[r2SCAN + SOC] tetragonal BaTe₃ in P4̄2₁m, n-type conduction (remark: The undoped crystal's own electrons and holes change the coefficient by 10 μV/K or more up to 10¹⁸ per cm³ at 900 K, and the second set's often at heavier doping and lower temperature too. Those values hang on the gap, and on giving electrons and holes the same relaxation time. r2SCAN usually makes a gap too narrow. HSE06 gives these bands a gap of 1.38 eV): Seebeck coefficient at 600 K and a carrier concentration of 1e+18 cm⁻³ = -598 μV/K, Seebeck coefficient at 600 K and a carrier concentration of 1e+19 cm⁻³ = -402 μV/K, Seebeck coefficient at 600 K and a carrier concentration of 1e+20 cm⁻³ = -221 μV/K, Seebeck coefficient at 600 K and a carrier concentration of 1e+21 cm⁻³ = -94 μV/K
[HSE06 + SOC] double perovskite NaLaMgWO₆ in C2/m, hole transport: Seebeck coefficient at 600 K and a carrier concentration of 1e+18 cm⁻³ = 805 μV/K, Seebeck coefficient at 600 K and a carrier concentration of 1e+19 cm⁻³ = 607 μV/K, Seebeck coefficient at 600 K and a carrier concentration of 1e+20 cm⁻³ = 408 μV/K, Seebeck coefficient at 600 K and a carrier concentration of 1e+21 cm⁻³ = 213 μV/K
[HSE06 + SOC] tetragonal AgAl₃As₂Te₂ in P4̄m2, n-type conduction: Seebeck coefficient at 600 K and a carrier concentration of 1e+18 cm⁻³ = -509 μV/K, Seebeck coefficient at 600 K and a carrier concentration of 1e+19 cm⁻³ = -312 μV/K, Seebeck coefficient at 600 K and a carrier concentration of 1e+20 cm⁻³ = -132 μV/K, Seebeck coefficient at 600 K and a carrier concentration of 1e+21 cm⁻³ = -79 μV/K
[HSE06 + SOC] Bi2Ga4O9 in Pbam, electrons: Seebeck coefficient at 600 K and a carrier concentration of 1e+18 cm⁻³ = -562 μV/K, Seebeck coefficient at 600 K and a carrier concentration of 1e+19 cm⁻³ = -365 μV/K, Seebeck coefficient at 600 K and a carrier concentration of 1e+20 cm⁻³ = -184 μV/K, Seebeck coefficient at 600 K and a carrier concentration of 1e+21 cm⁻³ = -62 μV/K
[HSE06 + SOC] monoclinic Ag₄HgGe₂S₇ in Cc, hole transport: Seebeck coefficient at 600 K and a carrier concentration of 1e+18 cm⁻³ = 665 μV/K, Seebeck coefficient at 600 K and a carrier concentration of 1e+19 cm⁻³ = 466 μV/K, Seebeck coefficient at 600 K and a carrier concentration of 1e+20 cm⁻³ = 270 μV/K, Seebeck coefficient at 600 K and a carrier concentration of 1e+21 cm⁻³ = 89 μV/K
[HSE06 + SOC] orthorhombic BiTaO₄ in Pnc2, hole transport: Seebeck coefficient at 600 K and a carrier concentration of 1e+18 cm⁻³ = 777 μV/K, Seebeck coefficient at 600 K and a carrier concentration of 1e+19 cm⁻³ = 579 μV/K, Seebeck coefficient at 600 K and a carrier concentration of 1e+20 cm⁻³ = 382 μV/K, Seebeck coefficient at 600 K and a carrier concentration of 1e+21 cm⁻³ = 195 μV/K
[HSE06 + SOC] tetragonal BaMgBiF in P4/nmm, n-type conduction: Seebeck coefficient at 600 K and a carrier concentration of 1e+18 cm⁻³ = -474 μV/K, Seebeck coefficient at 600 K and a carrier concentration of 1e+19 cm⁻³ = -281 μV/K, Seebeck coefficient at 600 K and a carrier concentration of 1e+20 cm⁻³ = -124 μV/K, Seebeck coefficient at 600 K and a carrier concentration of 1e+21 cm⁻³ = -68 μV/K
[HSE06 + SOC] monoclinic YGeF₇ in P2₁, hole transport (remark: The holes are so heavy that they may hop rather than move in bands, which the calculation assumes): Seebeck coefficient at 600 K and a carrier concentration of 1e+18 cm⁻³ = 819 μV/K, Seebeck coefficient at 600 K and a carrier concentration of 1e+19 cm⁻³ = 621 μV/K, Seebeck coefficient at 600 K and a carrier concentration of 1e+20 cm⁻³ = 422 μV/K, Seebeck coefficient at 600 K and a carrier concentration of 1e+21 cm⁻³ = 223 μV/K